We ran r²SCAN on Ni₄InSn₆(001) (I-42m, no. 121) (slab thickness = 9.4 Å) and found that its density of states N(E) averaged over approximately EF ± 0.2 eV is 0.548 states/eV per atom.
We ran MACE-MPA-0 (machine-learned potential) on Ge replacing Ga (site 2 of 6) in Ga₆AlSb₇ (Cm, no. 8) (1-in-18 replacement) and found that its substitution energy E_sub is 0.81 eV.
We ran HSE06 on CsRb₄Br₅(100) (Immm, no. 71) (slab thickness = 9.8 Å) and found that its ionization energy is 6.21 eV.
When Ge replacing Sb in NaBeSb (P6₃/mmc, no. 194) (1-in-8 replacement) is calculated with r²SCAN (remark: doubtful), the substitution energy E_sub is 1.38 eV.
We ran HSE12s+SOC on Cu₂HfS₃ (P2₁/m, no. 11) and found that its calculated energy band gap is 1.62 eV.
We ran HSE06 on RuPt(110) (P4/nmm, no. 129) (slab thickness = 7.6 Å) and found that its vacuum work function is 5.32 eV.
We ran HSE06 on Ta6Al7 (R-3m) (remark: doubtful: it includes the strain energy of another functional's geometry) and found that its formation energy is -0.31 eV atom⁻¹.
When Al replacing Si in NpNi₂Si₂ (I4/mmm, no. 139) (1-in-16 replacement) is calculated with SevenNet-0 (machine-learned potential), the substitution energy E_sub is 0.43 eV.
When F substituting for N (next to 3 Ta and 3 V) in TaNbV2N4 (P-6m2) (1 in 16) is calculated with OFR2 (remark: doubtful: it includes the strain energy of another functional's geometry), the substitution energy E_sub is 1.50 eV.
We ran r2SCAN+D3(BJ) on a 2D form of Sn₄GeSe₁₀ (C2/m, no. 12) (2-layer slab) and found that its cleavage energy is 0.31 J/m2.
When LiCa₅Zn₅Sn (Imm2, no. 44) is calculated with PBEsol, the crystal density is 4.004 g/cm3, the ⟨dNN⟩ is 2.926 Å, the a-axis lattice constant is 4.995 Å, the cell parameter along the b axis is 15.15 Å, the lattice parameter c is 7.155 Å and the average distance d_avg from Ca to the 14 nearest atoms is 3.317 Å.
We ran PBEsol on a (110)-cut slab of Ca₅PdAu₄ (roughly 8 angstroms thick) and found that its vacuum work function is 2.95 eV.
We ran HSE06 on TiNbWCo₉ (Amm2, no. 38) and found that its density of states N(E) averaged over approximately EF ± 0.4 eV is 0.369 states/eV per atom.
We ran LDA on Ag₂Al₆AsP₃Te₄ (Fmm2, no. 42) (remark: doubtful: it includes the strain energy of another functional's geometry) and found that its formation energy is -0.40 eV atom⁻¹.
When Ru₄Ag₂Cu₅Ni (Cm, no. 8) is calculated with HSE06 (remark: doubtful: it includes the strain energy of another functional's geometry), the formation energy is 0.52 eV atom⁻¹.
We ran r²SCAN on CrRh₃ (Pm-3m, no. 221) and found that its a-axis lattice constant is 3.787 Å.
We ran HSE06 on a (111)-cut slab of Rb₂ZrBr₆ (slab thickness of about 12 Å, indexed in the ordered cell, Rb atoms nearest the surface replaced with K) and found that its conduction band minimum below the vacuum level is 3.29 eV.
We ran rVV10 on Bi₂Sb₄SeTe₈ (Cm, no. 8) and found that its average volume per atom is 34.2 A^3/atom.
When IrPtGe₂(010) (P2₁/m, no. 11) (slab thickness = 7.4 Å) is calculated with r2SCAN+SOC, the density of states N(E) averaged over approximately EF ± 0.2 eV is 0.475 states/eV per atom.
We ran OFR2 on ZrB₂ (P-3m1, no. 164) and found that its density of states N(E) averaged over approximately EF ± 0.4 eV is 0.098 states/eV per atom.
When the (100) surface of Nb2Ti3C5 (C2/m) (17.8 Å film) is calculated with v2-sregTM, the density of states N(E) averaged over approximately EF ± 0.2 eV is 0.308 states/eV per atom.
We ran r2SCAN+SOC on the (10-11) surface of BaSi2 (P6/mmm) (17.3 Å film) and found that its density of states N(E) averaged over approximately EF ± 0.2 eV is 0.338 states/eV per atom.
When TaNb3S10 (P1) is calculated with r²SCAN, the hole effective mass (harmonic mean over directions) is 0.517 m0 and the mixing enthalpy with respect to C2/c Ta₂S₅ and C2/c Nb₂S₅ is 0.309 meV/atom.
We ran r²SCAN on a neutral Zn vacancy (next to 4 Te) in CdZn₃S₂Te₂ (P3m1, no. 156) (32-atom supercell, referenced to the pure elements) (remark: doubtful) and found that its ΔEf is 2.21 eV.